formula  space group  case  theory  result
tetragonal Sr2HFCl2  P-4m2  -  SevenNet-l3i5+D3(BJ) (machine-learned potential)  lowest ω_opt(Γ) (< 0 if imaginary) 97.81 cm⁻¹
monoclinic Ti2W2C3  C2/m  -  PBEsol  lowest ω_opt(Γ) (< 0 if imaginary) 140.8 cm⁻¹
tetragonal Ni3Al2Si  P4/mmm  -  PBEsol  lowest ω_opt(Γ) (< 0 if imaginary) 124.9 cm⁻¹
tetragonal ordered Mg0.4Zn0.6S0.8Se0.2  I-4m2  -  PET-MAD-S 1.6 (machine-learned potential)  lowest ω_opt(Γ) (< 0 if imaginary) 59.99 cm⁻¹; direction-averaged lattice contribution to the thermal conductivity at 300 K 14.51 W/m-K; lattice thermal conductivity perpendicular to the c axis at 300 K 17.21 W/m-K; directionally averaged lattice thermal conductivity at 300 K without isotope scattering 15.32 W/m-K
trigonal ordered Cd0.5Zn0.5Se0.5Te0.5  P3m1  -  r2SCAN  lowest ω_opt(Γ) (< 0 if imaginary) 24.24 cm⁻¹
orthorhombic W2RuPt  Cmmm  -  PBEsol  lowest ω_opt(Γ) (< 0 if imaginary) 79.10 cm⁻¹; electron-phonon coupling constant λ 0.360; mean free path l_e of conduction electrons at 300 K 10.23 nm
tetragonal LaTaNbCu2  I-4m2  -  PET-OMAD-S (machine-learned potential)  lowest ω_opt(Γ) (< 0 if imaginary) 69.94 cm⁻¹
tetragonal ordered Hf0.5Zr0.5Cu  P4mm  -  r2SCAN  lowest ω_opt(Γ) (< 0 if imaginary) 124.5 cm⁻¹
tetragonal Ba2MgAu  P4/mmm  -  HSE06  lowest ω_opt(Γ) (< 0 if imaginary) 47.72 cm⁻¹
tetragonal ordered PbSe0.5Te0.5  P4/nmm  (001) in-plane biaxial strain of +2.4%  HSE06  lowest ω_opt(Γ) (< 0 if imaginary) -62.06 cm⁻¹
trigonal ordered Ge0.25Si0.75  P3m1  -  r2SCAN  lowest ω_opt(Γ) (< 0 if imaginary) 56.15 cm⁻¹
monoclinic MgAs2  P2_1/m  -  r2SCAN  lowest ω_opt(Γ) (< 0 if imaginary) 23.15 cm⁻¹